DFT results

According to RPBE, Br transport along the Σ11 (113)/[1-10] symmetric tilt grain boundary in face-centred cubic Rh (remark: the same calculation in r2SCAN missed its lab check) has an activation energy including any defect formation (along [1-10]) of 2.05 eV, an activation energy including any defect formation (along [33-2]) of 2.65 eV, an activation energy in the easiest direction minus the bulk's of -0.67 eV and an activation energy in the easiest direction minus the bulk's, plus the segregation energy of -1.33 eV.
At the RPBE level, bromine diffusion along the CSL heterointerface of Rh(111) and Al-terminated α-phase Al2O3(0001) (3:1 lattice match, 30° rotation, strains of -2.2% and -2.2% in Al2O3) (remark: the same calculation in r2SCAN missed its lab check; an idealized interface; the cell's two interfaces act on each other across the thin layer) shows an activation energy including any defect formation (along [-101]) of 1.85 eV, an activation energy including any defect formation (along [1-21]) of 1.85 eV, an activation energy in the easiest direction minus the bulk's of -0.86 eV and an activation energy in the easiest direction minus the bulk's, plus the segregation energy of -2.47 eV.
At the RPBE level, volume diffusion of chromium in copper (remark: the same calculation in r2SCAN missed its lab check) shows an activation energy including any defect formation of 1.65 eV.
At the r²SCAN level, transgranular (lattice) diffusion of S in fcc Au (remark: this method missed its lab check) shows an activation energy including any defect formation of 0.58 eV.
At the GGA-PBEsol level, C diffusion along the Σ5(210)[001] STGB in fcc Ag (remark: the same calculation in r2SCAN missed its lab check) shows an activation energy including any defect formation (along [001]) of 0.33 eV, an activation energy including any defect formation (along [1-20]) of 0.48 eV, an activation energy in the easiest direction minus the bulk's of -0.60 eV and an activation energy in the easiest direction minus the bulk's, plus the segregation energy of -1.04 eV.
At the r²SCAN level, Pt diffusion along the coincidence interface of Ru(0001) with Ti-terminated TiN(111) (matched at 16:13 surface cells, rotated by 13.9°, TiN strained by 0.3% and 0.3%) (remark: this method missed its lab check; an idealized interface) shows an activation energy including any defect formation (along [2-1-10]) of 4.03 eV, an activation energy including any defect formation (along [01-10]) of 4.03 eV, an activation energy in the easiest direction minus the bulk's of -1.00 eV and an activation energy in the easiest direction minus the bulk's, plus the segregation energy of -1.69 eV.
At the RPBE level, N diffusion along the Σ17 (530)[001] symmetric tilt grain boundary in bcc Mo (remark: the same calculation in r2SCAN missed its lab check) shows an activation energy including any defect formation (along [001]) of 1.19 eV, an activation energy including any defect formation (along [3-50]) of 1.19 eV, an activation energy in the easiest direction minus the bulk's of 0.51 eV and an activation energy in the easiest direction minus the bulk's, plus the segregation energy of -1.28 eV.
At the GGA-PBEsol level, C diffusion along the coincidence interface of Rh(111) with bcc Ta(110) (matched at 6:5 surface cells, rotated by 19.5°, Ta strained by -0.4% and -2.4%) (remark: the same calculation in r2SCAN missed its lab check; an idealized interface; metastable, as the host can rebuild around the defect; the defect probably lies lower away from the interface) shows an activation energy including any defect formation (along [-101]) of 0.77 eV, an activation energy including any defect formation (along [1-21]) of 0.77 eV, an activation energy in the easiest direction minus the bulk's of -1.05 eV and an activation energy in the easiest direction minus the bulk's, plus the segregation energy of -1.89 eV.
According to GGA-PBEsol, N diffusion along the coincidence interface of Rh(111) with N-terminated WC-type TaN(0001) (16:13 lattice match, 13.9° rotation, strains of 1.5% and 1.5% in TaN) (remark: the same calculation in r2SCAN missed its lab check; an idealized interface) has an activation energy including any defect formation (along [-101]) of 1.12 eV, an activation energy including any defect formation (along [1-21]) of 1.12 eV, an activation energy in the easiest direction minus the bulk's of -0.27 eV and an activation energy in the easiest direction minus the bulk's, plus the segregation energy of -0.34 eV.
According to RPBE+D4, H diffusion along the coincidence interface of Cu(111) with two sheets of graphene (coincidence lattice of 12:13 surface meshes, azimuthal rotation 16.1°, graphene strained by -1.5% and -1.5%) (remark: the same calculation in r2SCAN missed its lab check; an idealized interface) has an activation energy including any defect formation (along [-101]) of 0.18 eV, an activation energy including any defect formation (along [1-21]) of 0.18 eV, an activation energy in the easiest direction minus the bulk's of -0.25 eV and an activation energy in the easiest direction minus the bulk's, plus the segregation energy of -0.83 eV.
According to r²SCAN, N diffusion along the coincidence interface of Ru(0001) with Ta-terminated WC-type TaN(0001) (16:13 lattice match, 13.9° rotation, strains of 2.2% and 2.2% in TaN) (remark: this method missed its lab check; an idealized interface) has an activation energy including any defect formation (along [2-1-10]) of 2.47 eV, an activation energy including any defect formation (along [01-10]) of 2.47 eV, an activation energy in the easiest direction minus the bulk's of 1.46 eV and an activation energy in the easiest direction minus the bulk's, plus the segregation energy of -1.70 eV.
According to r²SCAN, Ru transport along the coincidence interface of Cu(111) with β-Si3N4(0001) (9:1 lattice match, 0° rotation, strains of -0.3% and -0.3% in Si3N4) (remark: this method missed its lab check; an idealized interface) has an activation energy including any defect formation (along [-101]) of 2.37 eV and an activation energy including any defect formation (along [1-21]) of 2.37 eV.
At the GGA-PBEsol level, Cl diffusing along the Ir(111)/TiN(111) CSL interface (Ti termination) (16:13 lattice match, 13.9° rotation, strains of 0.8% and 0.8% in TiN) (remark: the same calculation in r2SCAN missed its lab check; an idealized interface) shows an activation energy including any defect formation (along [-101]) of 3.97 eV, an activation energy including any defect formation (along [1-21]) of 3.97 eV, an activation energy in the easiest direction minus the bulk's of 0.50 eV and an activation energy in the easiest direction minus the bulk's, plus the segregation energy of -1.59 eV.
According to GGA-PBEsol, volume diffusion of silicon in tungsten (remark: the same calculation in r2SCAN missed its lab check) has an activation energy including any defect formation of 4.98 eV.
According to GGA-PBEsol, diffusion of S along the Mo(110)–TiN(111) coincidence boundary, TiN being Ti-terminated (14:13 lattice match, 0.8° rotation, strains of 0.2% and -2.7% in TiN) (remark: the same calculation in r2SCAN missed its lab check; an idealized interface) has an activation energy including any defect formation (along [-111]) of 2.48 eV, an activation energy including any defect formation (along [1-12]) of 2.48 eV, an activation energy in the easiest direction minus the bulk's of -0.64 eV and an activation energy in the easiest direction minus the bulk's, plus the segregation energy of -1.82 eV.
At the GGA-PBEsol level, Re diffusing along the Rh(111)/TiN(111) CSL interface (Ti termination) (16:13 lattice match, 13.9° rotation, strains of -0.4% and -0.4% in TiN) (remark: the same calculation in r2SCAN missed its lab check; an idealized interface; metastable, as the host can rebuild around the defect; not relaxed in its magnetic state) shows an activation energy including any defect formation (along [-101]) of 4.40 eV, an activation energy including any defect formation (along [1-21]) of 4.40 eV, an activation energy in the easiest direction minus the bulk's of -0.43 eV and an activation energy in the easiest direction minus the bulk's, plus the segregation energy of -0.25 eV.